[HSE06+D3(BJ)] ClI₅Ir₂P₃Rh (space group Cm, monoclinic): formation energy referenced to the P31m phases of Rh₃P₃I₅Cl and Ir₃P₃I₅Cl = -1.769 meV atom⁻¹